Relaxed structures from a DFT study of the reaction O-AlMe(OiPr)* + H2O → O-Al(OH)(OiPr)* + CH4 (co-reactant's ligand exchange; following O-H* + AlMe2(OiPr) → O-AlMe(OiPr)* + CH4; the grafted Al is bonded to one O and one OH of the surface) on amorphous Ta2O5 with 4.7 OH per nm²

They can include metastable forms and reference structures, such as a clean host or a free molecule. Learned potentials proposed many of the starting structures, and made any amorphous part.

A slab (AlC4H23O68Ta24), relaxed in r2SCAN+rVV10 with the first 49 atoms held:
120
Lattice="11.1278 0 0 -0.443 11.4116 0 0 0 30" pbc="T T F"
H 3.724 9.519 6
H 2.882 7.387 6.176
O 2.842 9.295 6.318
O 2.924 6.495 6.567
H 0.595 9.244 6.573
H 1.854 0.684 7.546
O 0.745 9.534 7.479
H 6.773 5.905 7.679
O 9.882 7.999 7.74
O 7.698 6.181 7.752
O 4.599 10.292 7.785
O 2.536 0.328 8.125
O 4.84 5.154 8.054
Ta 2.679 9.712 8.248
Ta 3.183 6.081 8.387
O 7.596 0.341 8.471
O 9.711 10.951 8.577
H 5.228 4.592 8.747
O 1.61 5.16 8.701
O 10.525 2.332 8.774
O 10.202 5.142 8.752
Ta 9.133 6.652 8.841
O 3.209 7.957 8.753
Ta 5.841 0.005 9.033
O 1.934 2.64 8.963
Ta 10.502 9.309 9.037
O 4.866 1.625 9.154
Ta 9.224 1.087 9.33
Ta 0.372 3.85 9.551
O 7.918 2.576 9.663
O 1.227 9.526 9.707
Ta 3.028 1.444 9.814
O 8.508 8.423 9.819
O 3.427 10.754 9.916
O -0.254 7.551 10.128
O 3.652 5.792 10.381
O 8.093 5.994 10.474
O 5.946 4.169 10.618
O 5.814 10.594 10.649
Ta 7.89 4.029 10.814
O 9.86 3.814 10.904
O 9.649 0.663 11.041
O 5.704 8.032 10.97
O 10.435 9.963 11.014
O 1.763 1.004 11.234
O 3.557 2.826 11.165
O 1.224 3.877 11.188
Ta 7.494 7.897 11.373
O 2.809 8.551 11.393
Ta 4.322 4.609 11.554
Ta 0.798 8.425 11.566
Ta 4.364 9.52 11.581
Ta -0.233 11.407 12.231
O -0.047 2.026 12.539
O 1.315 6.811 12.506
O 7.707 9.379 12.486
O 3.775 11.148 12.542
O 7.996 3.541 12.596
Ta 1.947 2.707 12.705
O 10.248 8.083 12.731
O 1.002 9.998 12.71
O 5.378 5.503 12.884
Ta 10.042 3.592 12.979
O 2.924 4.598 12.967
O 10.004 5.433 12.968
O 7.736 6.801 12.973
O 4.807 8.943 13.354
O 3.57 2.242 13.642
O 9.666 11.109 13.688
O 1.598 0.873 13.789
O 0.779 3.903 13.814
Ta 3.442 0.348 14.096
Ta 1.747 5.809 14.094
Ta 9.665 6.994 14.093
Ta 8.172 10.14 14.202
O 6.632 11.195 14.249
Ta 6.531 5.938 14.297
O 3.039 7.052 14.645
O 9.419 3.166 14.745
O 0.147 6.622 14.956
O 8.677 8.457 14.963
O 2.86 9.985 14.975
O 8.36 5.643 15.123
Ta 4.109 8.58 15.107
O 5.761 7.286 15.181
O 6.263 4.341 15.352
O 4.739 0.768 15.48
O 2.135 4.859 15.811
Ta 8.006 3.718 15.87
H 1.603 4.084 16.008
Ta 6.452 0.274 16.11
O 7.343 1.992 16.11
O 5.316 9.734 16.244
O 7.961 10.718 16.199
H 3.357 5.045 16.821
H 4.898 4.952 16.878
H 8.261 10.175 16.934
O 3.937 7.855 17.058
H 3.968 6.842 17.174
H 7.538 7.636 17.286
O 4.148 5.326 17.359
O 8.561 4.159 17.605
H 2.617 10.485 17.568
Al 5.295 8.77 17.812
O 6.329 0.287 17.972
H 8.633 5.039 17.99
C 6.953 7.813 18.194
H 3.553 0.461 18.557
H 6.71 6.837 18.632
C 2.625 10.894 18.581
H 5.424 11.067 18.613
H 7.587 8.327 18.923
H 1.589 11.032 18.899
O 4.708 9.764 19.116
H 2.851 8.987 19.53
C 3.354 9.963 19.538
H 4.318 0.061 20.978
C 3.373 10.503 20.955
H 2.358 10.631 21.334
H 3.91 9.822 21.615

A slab (AlC4H23O68Ta24), relaxed in r2SCAN+rVV10 with the first 49 atoms held:
120
Lattice="11.1278 0 0 -0.443 11.4116 0 0 0 30" pbc="T T F"
H 3.724 9.519 6
H 2.882 7.387 6.176
O 2.842 9.295 6.318
O 2.924 6.495 6.567
H 0.595 9.244 6.573
H 1.854 0.684 7.546
O 0.745 9.534 7.479
H 6.773 5.905 7.679
O 9.882 7.999 7.74
O 7.698 6.181 7.752
O 4.599 10.292 7.785
O 2.536 0.328 8.125
O 4.84 5.154 8.054
Ta 2.679 9.712 8.248
Ta 3.183 6.081 8.387
O 7.596 0.341 8.471
O 9.711 10.951 8.577
H 5.228 4.592 8.747
O 1.61 5.16 8.701
O 10.525 2.332 8.774
O 10.202 5.142 8.752
Ta 9.133 6.652 8.841
O 3.209 7.957 8.753
Ta 5.841 0.005 9.033
O 1.934 2.64 8.963
Ta 10.502 9.309 9.037
O 4.866 1.625 9.154
Ta 9.224 1.087 9.33
Ta 0.372 3.85 9.551
O 7.918 2.576 9.663
O 1.227 9.526 9.707
Ta 3.028 1.444 9.814
O 8.508 8.423 9.819
O 3.427 10.754 9.916
O -0.254 7.551 10.128
O 3.652 5.792 10.381
O 8.093 5.994 10.474
O 5.946 4.169 10.618
O 5.814 10.594 10.649
Ta 7.89 4.029 10.814
O 9.86 3.814 10.904
O 9.649 0.663 11.041
O 5.704 8.032 10.97
O 10.435 9.963 11.014
O 1.763 1.004 11.234
O 3.557 2.826 11.165
O 1.224 3.877 11.188
Ta 7.494 7.897 11.373
O 2.809 8.551 11.393
Ta 4.326 4.612 11.55
Ta 0.804 8.419 11.564
Ta 4.362 9.533 11.579
Ta -0.219 11.403 12.228
O 1.316 6.77 12.459
O 7.736 9.379 12.48
O 3.796 11.201 12.523
O -0.052 2.024 12.553
O 7.996 3.516 12.588
Ta 1.936 2.721 12.704
O 1.009 9.991 12.703
O 10.287 8.075 12.784
O 2.913 4.624 12.931
O 5.372 5.534 12.867
Ta 10.033 3.586 12.988
O 9.963 5.434 12.96
O 7.72 6.819 12.995
O 4.804 8.989 13.351
O 3.551 2.331 13.71
O 9.693 11.105 13.696
O 1.637 0.883 13.76
O 0.773 3.922 13.804
Ta 3.496 0.409 14.089
Ta 1.75 5.819 14.067
Ta 9.661 6.965 14.11
Ta 8.202 10.128 14.203
Ta 6.494 5.952 14.31
O 6.661 11.173 14.26
O 2.859 7.27 14.6
O 9.411 3.197 14.754
O 0.142 6.507 14.995
O 8.68 8.441 14.974
O 2.869 10.094 14.986
O 8.318 5.672 15.149
Ta 4.065 8.632 15.099
O 6.256 4.285 15.242
O 5.627 7.245 15.206
O 4.81 0.807 15.474
H 2.999 4.018 15.548
O 2.559 4.871 15.621
Ta 7.966 3.718 15.86
Ta 6.493 0.252 16.128
O 7.38 1.971 16.127
O 8.005 10.711 16.202
O 5.334 9.722 16.269
H 8.318 10.18 16.939
H 2.285 5.562 17.088
O 3.743 8.037 17.062
H 7.412 7.569 17.328
H 3.105 7.316 17.372
O 8.441 4.216 17.61
H 2.661 10.622 17.613
H 1.218 6.468 17.744
O 2.138 6.202 17.833
Al 5.197 8.759 17.832
O 6.378 0.278 17.993
H 8.361 5.1 17.983
C 6.753 7.632 18.2
H 6.411 6.615 18.43
H 3.681 0.576 18.585
C 2.697 11.039 18.622
H 5.477 11.062 18.635
H 1.674 11.242 18.945
H 7.337 7.973 19.059
O 4.711 9.783 19.157
H 2.81 9.137 19.602
C 3.377 10.078 19.586
H 4.453 0.162 20.995
C 3.446 10.638 20.994
H 2.445 10.838 21.381
H 3.945 9.935 21.66

A slab (AlC4H23O68Ta24), relaxed in r2SCAN+rVV10 with the first 49 atoms held:
120
Lattice="11.1278 0 0 -0.443 11.4116 0 0 0 30" pbc="T T F"
H 3.724 9.519 6
H 2.882 7.387 6.176
O 2.842 9.295 6.318
O 2.924 6.495 6.567
H 0.595 9.244 6.573
H 1.854 0.684 7.546
O 0.745 9.534 7.479
H 6.773 5.905 7.679
O 9.882 7.999 7.74
O 7.698 6.181 7.752
O 4.599 10.292 7.785
O 2.536 0.328 8.125
O 4.84 5.154 8.054
Ta 2.679 9.712 8.248
Ta 3.183 6.081 8.387
O 7.596 0.341 8.471
O 9.711 10.951 8.577
H 5.228 4.592 8.747
O 1.61 5.16 8.701
O 10.525 2.332 8.774
O 10.202 5.142 8.752
Ta 9.133 6.652 8.841
O 3.209 7.957 8.753
Ta 5.841 0.005 9.033
O 1.934 2.64 8.963
Ta 10.502 9.309 9.037
O 4.866 1.625 9.154
Ta 9.224 1.087 9.33
Ta 0.372 3.85 9.551
O 7.918 2.576 9.663
O 1.227 9.526 9.707
Ta 3.028 1.444 9.814
O 8.508 8.423 9.819
O 3.427 10.754 9.916
O -0.254 7.551 10.128
O 3.652 5.792 10.381
O 8.093 5.994 10.474
O 5.946 4.169 10.618
O 5.814 10.594 10.649
Ta 7.89 4.029 10.814
O 9.86 3.814 10.904
O 9.649 0.663 11.041
O 5.704 8.032 10.97
O 10.435 9.963 11.014
O 1.763 1.004 11.234
O 3.557 2.826 11.165
O 1.224 3.877 11.188
Ta 7.494 7.897 11.373
O 2.809 8.551 11.393
Ta 4.322 4.61 11.551
Ta 0.795 8.415 11.566
Ta 4.361 9.533 11.555
Ta -0.23 11.399 12.237
O 1.274 6.784 12.466
O 7.721 9.366 12.498
O 3.783 11.165 12.522
O -0.039 2.028 12.553
O 8.001 3.516 12.591
Ta 1.952 2.715 12.713
O 10.224 8.07 12.733
O 0.982 9.982 12.725
O 5.371 5.526 12.86
Ta 10.032 3.571 12.994
O 2.919 4.602 12.959
O 9.989 5.41 12.973
O 7.717 6.796 12.983
O 4.873 8.988 13.319
O 3.587 2.269 13.65
O 9.646 11.122 13.683
O 1.625 0.877 13.782
O 0.796 3.905 13.857
Ta 3.48 0.377 14.089
Ta 1.746 5.811 14.079
Ta 9.648 6.969 14.083
Ta 8.169 10.133 14.224
Ta 6.509 5.914 14.299
O 6.581 11.107 14.272
O 3.006 7.177 14.426
O 9.394 3.138 14.753
O 0.131 6.596 14.948
O 2.86 10.012 14.931
O 8.696 8.447 15.001
Ta 4.099 8.601 15.007
O 8.325 5.634 15.141
O 6.256 4.244 15.227
O 5.684 7.222 15.205
O 4.77 0.731 15.497
O 2.38 5.173 15.834
Ta 7.949 3.667 15.853
Ta 6.467 0.196 16.16
O 7.316 1.929 16.152
H 2.029 4.371 16.23
O 7.964 10.728 16.197
O 5.276 9.619 16.304
H 3.308 6.918 16.933
O 3.658 7.822 16.948
H 8.409 10.252 16.943
H 9.256 8.531 16.951
H 7.235 7.217 17.428
O 8.432 4.161 17.601
H 2.471 10.284 17.556
Al 5.08 8.568 17.791
O 9.281 9.065 17.761
O 6.293 0.171 18.021
H 8.243 5.001 18.031
C 6.517 7.311 18.249
H 3.523 0.323 18.373
H 6.076 6.319 18.405
H 8.707 8.595 18.375
C 2.545 10.792 18.518
H 5.385 10.919 18.614
H 1.532 11.018 18.857
O 4.587 9.598 19.1
H 7.038 7.566 19.177
C 3.265 9.928 19.542
H 2.706 8.99 19.664
H 4.376 0.139 20.784
C 3.377 10.616 20.889
H 2.388 10.847 21.289
H 3.904 9.981 21.602

A slab (AlC4H23O68Ta24), relaxed in r2SCAN+rVV10 with the first 49 atoms held:
120
Lattice="11.1278 0 0 -0.443 11.4116 0 0 0 30" pbc="T T F"
H 3.724 9.519 6
H 2.882 7.387 6.176
O 2.842 9.295 6.318
O 2.924 6.495 6.567
H 0.595 9.244 6.573
H 1.854 0.684 7.546
O 0.745 9.534 7.479
H 6.773 5.905 7.679
O 9.882 7.999 7.74
O 7.698 6.181 7.752
O 4.599 10.292 7.785
O 2.536 0.328 8.125
O 4.84 5.154 8.054
Ta 2.679 9.712 8.248
Ta 3.183 6.081 8.387
O 7.596 0.341 8.471
O 9.711 10.951 8.577
H 5.228 4.592 8.747
O 1.61 5.16 8.701
O 10.525 2.332 8.774
O 10.202 5.142 8.752
Ta 9.133 6.652 8.841
O 3.209 7.957 8.753
Ta 5.841 0.005 9.033
O 1.934 2.64 8.963
Ta 10.502 9.309 9.037
O 4.866 1.625 9.154
Ta 9.224 1.087 9.33
Ta 0.372 3.85 9.551
O 7.918 2.576 9.663
O 1.227 9.526 9.707
Ta 3.028 1.444 9.814
O 8.508 8.423 9.819
O 3.427 10.754 9.916
O -0.254 7.551 10.128
O 3.652 5.792 10.381
O 8.093 5.994 10.474
O 5.946 4.169 10.618
O 5.814 10.594 10.649
Ta 7.89 4.029 10.814
O 9.86 3.814 10.904
O 9.649 0.663 11.041
O 5.704 8.032 10.97
O 10.435 9.963 11.014
O 1.763 1.004 11.234
O 3.557 2.826 11.165
O 1.224 3.877 11.188
Ta 7.494 7.897 11.373
O 2.809 8.551 11.393
Ta 4.322 4.608 11.554
Ta 0.797 8.425 11.565
Ta 4.364 9.52 11.581
Ta -0.233 11.407 12.231
O -0.048 2.026 12.539
O 1.315 6.811 12.505
O 7.707 9.379 12.486
O 3.775 11.149 12.542
O 7.996 3.541 12.596
Ta 1.947 2.707 12.705
O 10.247 8.083 12.73
O 1.002 9.998 12.71
O 5.378 5.5 12.886
Ta 10.042 3.591 12.979
O 2.924 4.599 12.967
O 10.003 5.433 12.969
O 7.735 6.8 12.973
O 4.807 8.944 13.354
O 3.57 2.243 13.642
O 9.666 11.11 13.688
O 1.598 0.873 13.789
O 0.779 3.903 13.814
Ta 3.443 0.348 14.096
Ta 1.747 5.81 14.094
Ta 9.665 6.994 14.092
Ta 8.172 10.14 14.203
O 6.632 11.195 14.25
Ta 6.532 5.937 14.298
O 3.041 7.052 14.643
O 9.418 3.165 14.745
O 0.147 6.626 14.955
O 8.676 8.457 14.962
O 2.86 9.985 14.974
O 8.361 5.642 15.122
Ta 4.11 8.581 15.107
O 5.761 7.286 15.18
O 6.264 4.342 15.357
O 4.74 0.766 15.48
O 2.126 4.864 15.813
Ta 8.007 3.718 15.871
H 1.584 4.095 16.01
Ta 6.453 0.273 16.111
O 7.341 1.992 16.111
O 5.316 9.733 16.244
O 7.961 10.716 16.199
H 3.348 5.047 16.823
H 4.889 4.95 16.876
H 8.261 10.172 16.933
O 3.935 7.855 17.057
H 3.965 6.841 17.173
H 7.53 7.62 17.29
O 4.142 5.326 17.358
O 8.567 4.154 17.606
H 2.622 10.493 17.561
Al 5.293 8.768 17.813
O 6.328 0.283 17.973
H 8.628 5.027 18.006
C 6.952 7.815 18.198
H 3.569 0.459 18.557
C 2.629 10.897 18.576
H 5.423 11.064 18.614
H 6.714 6.849 18.66
H 7.592 8.346 18.91
H 1.593 11.046 18.889
O 4.703 9.759 19.118
H 2.841 8.985 19.518
C 3.347 9.959 19.533
H 4.316 0.046 20.983
C 3.361 10.493 20.952
H 2.344 10.631 21.324
H 3.885 9.804 21.615

A slab (AlC4H21O67Ta24), relaxed in r2SCAN+rVV10 with the first 49 atoms held:
117
Lattice="11.1278 0 0 -0.443 11.4116 0 0 0 30" pbc="T T F"
H 3.724 9.519 6
H 2.882 7.387 6.176
O 2.842 9.295 6.318
O 2.924 6.495 6.567
H 0.595 9.244 6.573
H 1.854 0.684 7.546
O 0.745 9.534 7.479
H 6.773 5.905 7.679
O 9.882 7.999 7.74
O 7.698 6.181 7.752
O 4.599 10.292 7.785
O 2.536 0.328 8.125
O 4.84 5.154 8.054
Ta 2.679 9.712 8.248
Ta 3.183 6.081 8.387
O 7.596 0.341 8.471
O 9.711 10.951 8.577
H 5.228 4.592 8.747
O 1.61 5.16 8.701
O 10.525 2.332 8.774
O 10.202 5.142 8.752
Ta 9.133 6.652 8.841
O 3.209 7.957 8.753
Ta 5.841 0.005 9.033
O 1.934 2.64 8.963
Ta 10.502 9.309 9.037
O 4.866 1.625 9.154
Ta 9.224 1.087 9.33
Ta 0.372 3.85 9.551
O 7.918 2.576 9.663
O 1.227 9.526 9.707
Ta 3.028 1.444 9.814
O 8.508 8.423 9.819
O 3.427 10.754 9.916
O -0.254 7.551 10.128
O 3.652 5.792 10.381
O 8.093 5.994 10.474
O 5.946 4.169 10.618
O 5.814 10.594 10.649
Ta 7.89 4.029 10.814
O 9.86 3.814 10.904
O 9.649 0.663 11.041
O 5.704 8.032 10.97
O 10.435 9.963 11.014
O 1.763 1.004 11.234
O 3.557 2.826 11.165
O 1.224 3.877 11.188
Ta 7.494 7.897 11.373
O 2.809 8.551 11.393
Ta 4.319 4.609 11.556
Ta 0.799 8.401 11.574
Ta 4.361 9.529 11.572
Ta -0.201 11.402 12.206
O 1.292 6.799 12.5
O 7.704 9.395 12.481
O 3.776 11.191 12.507
O -0.058 2.026 12.551
O 7.991 3.505 12.584
Ta 1.931 2.736 12.716
O 10.224 8.074 12.737
O 1.008 9.988 12.705
O 5.37 5.51 12.885
Ta 10.017 3.571 12.994
O 2.904 4.628 12.953
O 9.956 5.414 12.981
O 7.701 6.814 12.994
O 4.845 9.001 13.336
O 3.555 2.3 13.657
O 9.733 11.08 13.701
O 1.612 0.883 13.769
O 0.763 3.913 13.839
Ta 3.456 0.385 14.065
Ta 1.763 5.817 14.132
Ta 9.652 6.974 14.097
Ta 8.236 10.133 14.175
O 6.743 11.341 14.196
Ta 6.502 5.931 14.319
O 2.966 7.193 14.602
O 9.352 3.13 14.755
O 2.886 10.069 14.948
O 0.128 6.586 14.965
O 8.684 8.463 14.964
Ta 4.119 8.624 15.092
O 8.328 5.655 15.157
O 5.676 7.244 15.222
O 6.276 4.261 15.261
O 4.813 0.845 15.419
O 2.334 4.984 15.79
Ta 7.976 3.714 15.902
Ta 6.508 0.286 15.963
H 2.069 4.115 16.099
O 5.344 9.821 16.117
O 8.007 10.719 16.145
O 7.318 1.997 16.352
H 8.196 10.125 16.879
O 3.817 8.216 17.067
H 3.403 7.412 17.39
H 1.702 10.108 17.359
O 8.538 4.252 17.613
H 7.081 7.966 17.775
O 5.977 11.246 17.933
H 8.629 5.147 17.953
Al 5.037 9.481 17.967
H 2.023 0.114 18.417
C 1.515 10.434 18.384
H 6.21 0.456 18.635
C 6.454 8.286 18.619
H 0.5 10.14 18.665
O 3.839 10.244 18.958
H 6.056 7.371 19.07
H 2.46 8.737 19.281
C 2.547 9.837 19.333
H 7.11 8.747 19.363
C 2.292 10.258 20.772
H 2.353 11.346 20.853
H 1.305 9.939 21.111
H 3.045 9.824 21.432

A slab (AlC3H19O68Ta24), relaxed in r2SCAN+rVV10 with the first 49 atoms held:
115
Lattice="11.1278 0 0 -0.443 11.4116 0 0 0 30" pbc="T T F"
H 3.724 9.519 6
H 2.882 7.387 6.176
O 2.842 9.295 6.318
O 2.924 6.495 6.567
H 0.595 9.244 6.573
H 1.854 0.684 7.546
O 0.745 9.534 7.479
H 6.773 5.905 7.679
O 9.882 7.999 7.74
O 7.698 6.181 7.752
O 4.599 10.292 7.785
O 2.536 0.328 8.125
O 4.84 5.154 8.054
Ta 2.679 9.712 8.248
Ta 3.183 6.081 8.387
O 7.596 0.341 8.471
O 9.711 10.951 8.577
H 5.228 4.592 8.747
O 1.61 5.16 8.701
O 10.525 2.332 8.774
O 10.202 5.142 8.752
Ta 9.133 6.652 8.841
O 3.209 7.957 8.753
Ta 5.841 0.005 9.033
O 1.934 2.64 8.963
Ta 10.502 9.309 9.037
O 4.866 1.625 9.154
Ta 9.224 1.087 9.33
Ta 0.372 3.85 9.551
O 7.918 2.576 9.663
O 1.227 9.526 9.707
Ta 3.028 1.444 9.814
O 8.508 8.423 9.819
O 3.427 10.754 9.916
O -0.254 7.551 10.128
O 3.652 5.792 10.381
O 8.093 5.994 10.474
O 5.946 4.169 10.618
O 5.814 10.594 10.649
Ta 7.89 4.029 10.814
O 9.86 3.814 10.904
O 9.649 0.663 11.041
O 5.704 8.032 10.97
O 10.435 9.963 11.014
O 1.763 1.004 11.234
O 3.557 2.826 11.165
O 1.224 3.877 11.188
Ta 7.494 7.897 11.373
O 2.809 8.551 11.393
Ta 4.315 4.606 11.556
Ta 0.8 8.398 11.578
Ta 4.36 9.522 11.561
Ta -0.201 11.403 12.205
O -0.063 2.026 12.545
O 1.322 6.816 12.531
O 7.691 9.379 12.5
O 3.777 11.173 12.505
O 7.991 3.512 12.586
Ta 1.924 2.739 12.717
O 10.242 8.074 12.741
O 1.024 9.995 12.694
O 5.368 5.501 12.89
Ta 10.018 3.575 12.989
O 2.902 4.632 12.958
O 9.958 5.417 12.969
O 7.706 6.797 12.988
O 4.818 8.968 13.333
O 3.546 2.289 13.647
O 9.76 11.061 13.715
O 1.599 0.886 13.77
O 0.756 3.915 13.833
O 7.251 0.045 14.099
Ta 3.443 0.372 14.053
Ta 9.654 6.97 14.093
Ta 1.773 5.818 14.164
Ta 8.243 10.152 14.193
Ta 6.513 5.91 14.315
O 2.944 7.201 14.72
O 9.357 3.126 14.753
O 8.67 8.444 14.941
O 0.124 6.564 14.974
O 2.892 10.068 14.978
Ta 4.137 8.637 15.092
O 8.338 5.65 15.167
O 5.688 7.218 15.229
O 6.298 4.239 15.26
O 4.827 0.858 15.352
O 2.34 4.912 15.774
Ta 6.547 0.317 15.854
Ta 8.001 3.708 15.915
H 2.15 4.009 16.033
O 5.438 9.854 15.952
O 7.958 10.661 16.126
O 7.355 1.991 16.39
H 7.823 9.892 16.805
H 7.317 8.045 17.037
O 4.096 8.345 17.158
O 8.572 4.253 17.622
H 3.603 7.713 17.688
O 7.19 8.765 17.661
O 5.823 11.227 17.846
H 8.835 5.125 17.926
Al 5.514 9.353 17.857
H 6.528 0.33 18.613
O 4.972 9.154 19.483
H 7.371 8.389 20.359
H 6.12 10.523 20.531
C 5.586 9.562 20.679
C 6.613 8.531 21.13
H 6.114 7.575 21.304
H 3.79 10.526 21.39
C 4.514 9.787 21.734
H 3.983 8.85 21.916
H 7.105 8.84 22.056
H 4.948 10.13 22.675

A slab (AlC3H19O68Ta24), relaxed in r2SCAN+rVV10 with the first 49 atoms held:
115
Lattice="11.1278 0 0 -0.443 11.4116 0 0 0 30" pbc="T T F"
H 3.724 9.519 6
H 2.882 7.387 6.176
O 2.842 9.295 6.318
O 2.924 6.495 6.567
H 0.595 9.244 6.573
H 1.854 0.684 7.546
O 0.745 9.534 7.479
H 6.773 5.905 7.679
O 9.882 7.999 7.74
O 7.698 6.181 7.752
O 4.599 10.292 7.785
O 2.536 0.328 8.125
O 4.84 5.154 8.054
Ta 2.679 9.712 8.248
Ta 3.183 6.081 8.387
O 7.596 0.341 8.471
O 9.711 10.951 8.577
H 5.228 4.592 8.747
O 1.61 5.16 8.701
O 10.525 2.332 8.774
O 10.202 5.142 8.752
Ta 9.133 6.652 8.841
O 3.209 7.957 8.753
Ta 5.841 0.005 9.033
O 1.934 2.64 8.963
Ta 10.502 9.309 9.037
O 4.866 1.625 9.154
Ta 9.224 1.087 9.33
Ta 0.372 3.85 9.551
O 7.918 2.576 9.663
O 1.227 9.526 9.707
Ta 3.028 1.444 9.814
O 8.508 8.423 9.819
O 3.427 10.754 9.916
O -0.254 7.551 10.128
O 3.652 5.792 10.381
O 8.093 5.994 10.474
O 5.946 4.169 10.618
O 5.814 10.594 10.649
Ta 7.89 4.029 10.814
O 9.86 3.814 10.904
O 9.649 0.663 11.041
O 5.704 8.032 10.97
O 10.435 9.963 11.014
O 1.763 1.004 11.234
O 3.557 2.826 11.165
O 1.224 3.877 11.188
Ta 7.494 7.897 11.373
O 2.809 8.551 11.393
Ta 4.314 4.604 11.554
Ta 0.806 8.395 11.578
Ta 4.356 9.532 11.561
Ta -0.196 11.403 12.204
O -0.068 2.026 12.549
O 1.349 6.799 12.519
O 7.706 9.379 12.5
O 3.779 11.203 12.493
O 7.987 3.504 12.583
Ta 1.913 2.752 12.719
O 1.03 9.993 12.688
O 10.278 8.061 12.763
O 2.891 4.647 12.928
O 5.379 5.479 12.896
Ta 10.013 3.575 12.99
O 9.939 5.421 12.953
O 7.702 6.81 13
O 4.804 8.999 13.338
O 3.526 2.341 13.695
O 9.771 11.059 13.721
O 1.613 0.893 13.751
O 0.744 3.933 13.819
Ta 3.461 0.404 14.047
O 7.268 0.039 14.111
Ta 9.658 6.954 14.1
Ta 1.772 5.831 14.157
Ta 8.256 10.145 14.197
Ta 6.5 5.925 14.326
O 2.827 7.332 14.727
O 9.351 3.133 14.753
O 8.698 8.441 14.931
O 0.123 6.49 15.001
O 2.904 10.141 15.006
Ta 4.111 8.66 15.096
O 8.331 5.648 15.163
O 5.601 7.21 15.201
O 4.87 0.896 15.325
O 6.282 4.252 15.277
H 3.154 4.084 15.579
O 2.608 4.875 15.605
Ta 6.559 0.321 15.864
Ta 7.993 3.714 15.914
O 5.437 9.861 15.989
O 7.955 10.631 16.141
O 7.375 1.993 16.404
H 7.821 9.856 16.803
O 4.051 8.365 17.168
O 8.557 4.285 17.62
H 3.562 7.681 17.63
O 7.124 8.791 17.709
H 8.822 5.184 17.833
Al 5.462 9.415 17.866
O 5.729 11.286 17.853
H 7.552 8.606 18.547
H 6.389 0.37 18.646
H 5.546 6.727 19.209
O 5.03 9.348 19.548
H 3.488 8.01 19.833
C 5.365 7.054 20.237
C 4.466 8.289 20.272
H 6.331 7.293 20.692
H 4.924 6.22 20.786
C 4.21 8.743 21.7
H 3.56 9.617 21.705
H 5.157 9.018 22.171
H 3.742 7.953 22.291

A slab (AlC3H19O68Ta24), relaxed in r2SCAN+rVV10 with the first 49 atoms held:
115
Lattice="11.1278 0 0 -0.443 11.4116 0 0 0 30" pbc="T T F"
H 3.724 9.519 6
H 2.882 7.387 6.176
O 2.842 9.295 6.318
O 2.924 6.495 6.567
H 0.595 9.244 6.573
H 1.854 0.684 7.546
O 0.745 9.534 7.479
H 6.773 5.905 7.679
O 9.882 7.999 7.74
O 7.698 6.181 7.752
O 4.599 10.292 7.785
O 2.536 0.328 8.125
O 4.84 5.154 8.054
Ta 2.679 9.712 8.248
Ta 3.183 6.081 8.387
O 7.596 0.341 8.471
O 9.711 10.951 8.577
H 5.228 4.592 8.747
O 1.61 5.16 8.701
O 10.525 2.332 8.774
O 10.202 5.142 8.752
Ta 9.133 6.652 8.841
O 3.209 7.957 8.753
Ta 5.841 0.005 9.033
O 1.934 2.64 8.963
Ta 10.502 9.309 9.037
O 4.866 1.625 9.154
Ta 9.224 1.087 9.33
Ta 0.372 3.85 9.551
O 7.918 2.576 9.663
O 1.227 9.526 9.707
Ta 3.028 1.444 9.814
O 8.508 8.423 9.819
O 3.427 10.754 9.916
O -0.254 7.551 10.128
O 3.652 5.792 10.381
O 8.093 5.994 10.474
O 5.946 4.169 10.618
O 5.814 10.594 10.649
Ta 7.89 4.029 10.814
O 9.86 3.814 10.904
O 9.649 0.663 11.041
O 5.704 8.032 10.97
O 10.435 9.963 11.014
O 1.763 1.004 11.234
O 3.557 2.826 11.165
O 1.224 3.877 11.188
Ta 7.494 7.897 11.373
O 2.809 8.551 11.393
Ta 4.32 4.608 11.549
Ta 0.794 8.41 11.572
Ta 4.357 9.536 11.553
Ta -0.225 11.399 12.234
O 1.291 6.791 12.481
O 7.712 9.372 12.498
O 3.777 11.169 12.523
O -0.042 2.029 12.557
O 8.002 3.529 12.594
Ta 1.948 2.719 12.713
O 0.996 9.989 12.714
O 10.24 8.08 12.753
O 5.375 5.518 12.856
Ta 10.033 3.58 12.996
O 2.919 4.606 12.955
O 9.998 5.419 12.979
O 7.734 6.789 12.97
O 4.863 9.001 13.324
O 3.584 2.272 13.652
O 9.673 11.099 13.696
O 1.624 0.879 13.784
O 0.798 3.905 13.856
Ta 3.475 0.381 14.089
Ta 1.752 5.807 14.099
Ta 9.658 6.975 14.103
Ta 8.183 10.122 14.216
Ta 6.526 5.909 14.28
O 6.649 11.183 14.28
O 2.992 7.187 14.492
O 9.401 3.158 14.757
O 0.143 6.587 14.963
O 8.659 8.431 14.985
Ta 4.106 8.613 15.016
O 2.864 10.023 14.958
O 8.336 5.647 15.143
O 6.274 4.256 15.244
O 5.722 7.25 15.152
O 4.773 0.76 15.491
O 2.409 5.105 15.811
Ta 7.97 3.692 15.875
Ta 6.47 0.236 16.145
O 7.354 1.948 16.175
H 2.123 4.259 16.165
O 5.307 9.671 16.241
O 7.958 10.661 16.228
H 3.564 6.876 17.001
H 7.317 7.622 16.987
O 3.885 7.788 16.991
H 8.211 10.076 16.952
O 8.467 4.199 17.611
Al 5.359 8.58 17.694
O 6.884 7.799 17.827
H 2.65 10.136 17.88
O 6.321 0.18 18.006
H 8.343 5.051 18.043
H 5.554 10.879 18.63
H 3.675 0.108 18.823
C 2.781 10.526 18.891
O 4.947 9.446 19.13
H 1.793 10.628 19.346
C 3.656 9.605 19.728
H 3.179 8.617 19.778
C 3.852 10.131 21.137
H 4.326 11.115 21.103
H 4.494 9.461 21.709
H 2.895 10.226 21.653
